Calculated properties

Crystal	Symmetry	Functional	Result
BaIn8	I4/mmm	DFT-r2SCAN	Vzz(Ba) -0.35 ×10²¹ V/m²; EFG asymmetry parameter η at the Ba site 0.00; abs(CQ) for Ba 2.02 MHz; highest Ba NQR frequency 1.01 MHz
TlOH (thallium(I) hydroxide)	P2_1	r²SCAN+rVV10	Vzz(Tl) -18.8 ×10²¹ V/m²; EFG asymmetry parameter η at the Tl site 0.29; Vzz(O) 11.3 ×10²¹ V/m²; EFG asymmetry parameter η at the O site 0.25; abs(CQ) for O 6.97 MHz; highest O NQR frequency 2.06 MHz
Ga2VI8	C2/m	r²SCAN+U+rVV10	Vzz(Ga) -2.86 ×10²¹ V/m²; EFG asymmetry parameter η at the Ga site 0.80; abs(CQ) for Ga 11.8 MHz; highest Ga NQR frequency 6.50 MHz; Vzz(V) 0.82 ×10²¹ V/m²; EFG asymmetry parameter η at the V site 0.03
Y10Si3Sb3	P-62m	DFT-r2SCAN	Vzz(Si) 2.57 ×10²¹ V/m²; EFG asymmetry parameter η at the Si site 0.20; Vzz(Sb) 9.58 ×10²¹ V/m²; EFG asymmetry parameter η at the Sb site 0.25; abs(CQ) for Sb 126 MHz; highest Sb NQR frequency 37.3 MHz
C28H40NiO2P2	P-1	r²SCAN+rVV10	Vzz(Ni) 12.5 ×10²¹ V/m²; EFG asymmetry parameter η at the Ni site 0.70; abs(CQ) for Ni 49.1 MHz; highest Ni NQR frequency 26.5 MHz; Vzz(P) -7.11 ×10²¹ V/m²; EFG asymmetry parameter η at the P site 0.10
CaRh2Ga2	I4/mmm	DFT-r2SCAN	Vzz(Ga) 2.02 ×10²¹ V/m²; EFG asymmetry parameter η at the Ga site 0.00; abs(CQ) for Ga 8.34 MHz; highest Ga NQR frequency 4.17 MHz
Tl2CaPbI6	R3	r²SCAN+rVV10	Vzz(Ca) 0.24 ×10²¹ V/m²; EFG asymmetry parameter η at the Ca site 0.00; abs(CQ) for Ca 0.238 MHz; highest Ca NQR frequency 0.051 MHz; Vzz(Pb) 1.52 ×10²¹ V/m²; EFG asymmetry parameter η at the Pb site 0.00
BaAu3In	Cmcm	DFT-r2SCAN	Vzz(Ba) -2.14 ×10²¹ V/m²; EFG asymmetry parameter η at the Ba site 0.91; abs(CQ) for Ba 12.2 MHz; highest Ba NQR frequency 6.88 MHz; Vzz(In) -8.99 ×10²¹ V/m²; EFG asymmetry parameter η at the In site 0.47
LaRh2B2	Fddd	DFT-r2SCAN	Vzz(La) 8.71 ×10²¹ V/m²; EFG asymmetry parameter η at the La site 0.65; abs(CQ) for La 43.4 MHz; highest La NQR frequency 8.88 MHz; Vzz(Rh) 7.09 ×10²¹ V/m²; EFG asymmetry parameter η at the Rh site 0.58
BiAuO2	R-3m	DFT-r2SCAN	Vzz(Bi) 25.7 ×10²¹ V/m²; EFG asymmetry parameter η at the Bi site 0.00; abs(CQ) for Bi 263 MHz; highest Bi NQR frequency 43.8 MHz; Vzz(O) 5.94 ×10²¹ V/m²; EFG asymmetry parameter η at the O site 0.00
ThCu4Au	F-43m	DFT-r2SCAN	Vzz(Th) 0.00 ×10²¹ V/m²; Vzz(Cu) -5.20 ×10²¹ V/m²; EFG asymmetry parameter η at the Cu site 0.00; abs(CQ) for Cu 27.7 MHz; highest Cu NQR frequency 13.8 MHz; Vzz(Au) 0.00 ×10²¹ V/m²
Sr2GaAl7	P-4m2	DFT-r2SCAN	Vzz(Sr) 1.64 ×10²¹ V/m²; EFG asymmetry parameter η at the Sr site 0.34; abs(CQ) for Sr 12.1 MHz; highest Sr NQR frequency 2.00 MHz; Vzz(Ga) -5.57 ×10²¹ V/m²; EFG asymmetry parameter η at the Ga site 0.00
Cu4Al	I4/m	DFT-r2SCAN	Vzz(Cu) -1.51 ×10²¹ V/m²; EFG asymmetry parameter η at the Cu site 0.96; abs(CQ) for Cu 8.05 MHz; highest Cu NQR frequency 4.60 MHz; Vzz(Al) 0.27 ×10²¹ V/m²; EFG asymmetry parameter η at the Al site 0.00
Cs2(NO2)(NO3)	Ima2	DFT-r2SCAN	Vzz(Cs) -1.97 ×10²¹ V/m²; EFG asymmetry parameter η at the Cs site 0.09; abs(CQ) for Cs 0.163 MHz; highest Cs NQR frequency 0.035 MHz
CoIrGe4	P4/mmm	DFT-r2SCAN	Vzz(Co) -1.41 ×10²¹ V/m²; EFG asymmetry parameter η at the Co site 0.00; abs(CQ) for Co 14.3 MHz; highest Co NQR frequency 3.07 MHz; Vzz(Ge) 3.92 ×10²¹ V/m²; EFG asymmetry parameter η at the Ge site 0.45
C10H14CdN8O2	P-1	r²SCAN+rVV10	Vzz(Cd) 2.52 ×10²¹ V/m²; EFG asymmetry parameter η at the Cd site 0.98; Vzz(O) -11.6 ×10²¹ V/m²; EFG asymmetry parameter η at the O site 0.71; abs(CQ) for O 7.21 MHz; highest O NQR frequency 2.00 MHz
double perovskite Ba2CaIrO6	-	DFT-r2SCAN	Vzz(Ba) 0.43 ×10²¹ V/m²; EFG asymmetry parameter η at the Ba site 0.00; abs(CQ) for Ba 2.47 MHz; highest Ba NQR frequency 1.23 MHz; Vzz(Ca) 0.00 ×10²¹ V/m²; Vzz(O) 6.55 ×10²¹ V/m²
Li6UO6	R-3m	DFT-r2SCAN	Vzz(O) 1.08 ×10²¹ V/m²; EFG asymmetry parameter η at the O site 0.91; abs(CQ) for O 0.668 MHz; highest O NQR frequency 0.179 MHz
Ba2Sr3Sb4	P2_1/c	r²SCAN+rVV10	Vzz(Ba) -8.19 ×10²¹ V/m²; EFG asymmetry parameter η at the Ba site 0.75; abs(CQ) for Ba 46.8 MHz; highest Ba NQR frequency 25.5 MHz
Ta4Co5As5	I-4	DFT-r2SCAN	Vzz(Ta) -2.33 ×10²¹ V/m²; EFG asymmetry parameter η at the Ta site 0.96; abs(CQ) for Ta 179 MHz; highest Ta NQR frequency 34.5 MHz
Ni6Ga2B	Fm-3m	DFT-r2SCAN	Vzz(Ni) -0.84 ×10²¹ V/m²; EFG asymmetry parameter η at the Ni site 0.00; abs(CQ) for Ni 3.31 MHz; highest Ni NQR frequency 1.65 MHz; Vzz(Ga) 0.00 ×10²¹ V/m²; Vzz(B) 0.00 ×10²¹ V/m²
VGe2 (vanadium digermanide)	P6_222	DFT-r2SCAN	Vzz(V) -1.09 ×10²¹ V/m²; EFG asymmetry parameter η at the V site 0.71; abs(CQ) for V 1.38 MHz; highest V NQR frequency 0.279 MHz; Vzz(Ge) -6.92 ×10²¹ V/m²; EFG asymmetry parameter η at the Ge site 0.60
YZrB4	Immm	DFT-r2SCAN	Vzz(B) 0.30 ×10²¹ V/m²; EFG asymmetry parameter η at the B site 0.16; abs(CQ) for B 0.290 MHz; highest B NQR frequency 0.146 MHz
PbCuNiF6	C2/c	r²SCAN+U	Vzz(Ni) -1.42 ×10²¹ V/m²; EFG asymmetry parameter η at the Ni site 0.21; abs(CQ) for Ni 5.58 MHz; highest Ni NQR frequency 2.81 MHz
Ni3In2Te2	R-3m	DFT-r2SCAN	Vzz(Ni) 2.59 ×10²¹ V/m²; EFG asymmetry parameter η at the Ni site 0.21; abs(CQ) for Ni 10.1 MHz; highest Ni NQR frequency 5.10 MHz; Vzz(Te) -12.8 ×10²¹ V/m²; EFG asymmetry parameter η at the Te site 0.00
NaMn2Cl5	Cmcm	r²SCAN+U+rVV10	Vzz(Na) 0.70 ×10²¹ V/m²; EFG asymmetry parameter η at the Na site 0.71; abs(CQ) for Na 1.75 MHz; highest Na NQR frequency 0.948 MHz; Vzz(Mn) -4.87 ×10²¹ V/m²; EFG asymmetry parameter η at the Mn site 0.34
Cs2Ag2NpTe4	C2/m	r²SCAN+rVV10	Vzz(Cs) -4.84 ×10²¹ V/m²; EFG asymmetry parameter η at the Cs site 0.09; abs(CQ) for Cs 0.401 MHz; highest Cs NQR frequency 0.086 MHz; Vzz(Ag) -1.03 ×10²¹ V/m²; EFG asymmetry parameter η at the Ag site 0.39
SrZnSbBr	R-3m	r²SCAN+rVV10	Vzz(Sr) 1.25 ×10²¹ V/m²; EFG asymmetry parameter η at the Sr site 0.00; abs(CQ) for Sr 9.19 MHz; highest Sr NQR frequency 1.53 MHz; Vzz(Zn) 1.03 ×10²¹ V/m²; EFG asymmetry parameter η at the Zn site 0.00
La4AgIn3	P4/mmm	DFT-r2SCAN	Vzz(Ag) 2.55 ×10²¹ V/m²; EFG asymmetry parameter η at the Ag site 0.00
K2CuVSe4	Fddd	r²SCAN+rVV10	Vzz(K) 0.42 ×10²¹ V/m²; EFG asymmetry parameter η at the K site 0.58; abs(CQ) for K 0.613 MHz; highest K NQR frequency 0.323 MHz; Vzz(Cu) -1.23 ×10²¹ V/m²; EFG asymmetry parameter η at the Cu site 0.51
Pd2Au3In	Fddd	DFT-r2SCAN	Vzz(Pd) -2.37 ×10²¹ V/m²; EFG asymmetry parameter η at the Pd site 0.16; abs(CQ) for Pd 37.8 MHz; highest Pd NQR frequency 11.3 MHz; Vzz(In) 4.27 ×10²¹ V/m²; EFG asymmetry parameter η at the In site 0.29
CuGa2SeS3	P1	DFT-r2SCAN	Vzz(Cu) 6.02 ×10²¹ V/m²; EFG asymmetry parameter η at the Cu site 0.98; abs(CQ) for Cu 32.0 MHz; highest Cu NQR frequency 18.4 MHz; Vzz(Se) -11.0 ×10²¹ V/m²; EFG asymmetry parameter η at the Se site 0.80